Calculated properties

formula	space group	method	result
Cu₃Ti(PO₄)₄	Pm	HSE06 hybrid DFT	sizes of the largest moments within atomic spheres (Cu) 0.76 μB
NiPO₄	P2₁/c	HSE06 hybrid DFT	sizes of the largest moments within atomic spheres (Ni) 2.08 μB; sizes of the largest moments within atomic spheres (O) 0.15 μB
MnTcO4Br	C2/m	HSE06 hybrid DFT	sizes of the largest moments within atomic spheres (Mn) 4.23 μB
Lu₂Co(SO₄)₂(TeO₃)₂	P1̄	HSE06 hybrid DFT	sizes of the largest moments within atomic spheres (Co) 2.62 μB
Cs₂CrCl₅·4H₂O	C2/c	HSE06 hybrid DFT	sizes of the largest moments within atomic spheres (Cr) 2.49 μB
LuFe₂O₄	Pm	HSE06 hybrid DFT	sizes of the largest moments within atomic spheres (Fe) 3.86 μB; sizes of the largest moments within atomic spheres (O) 0.12 μB
NaHg₂MnCl₈	P1̄	HSE06 hybrid DFT	sizes of the largest moments within atomic spheres (Mn) 3.73 μB
La₃OsO₈	P1̄	HSE06 hybrid DFT	sizes of the largest moments within atomic spheres (Os) 0.39 μB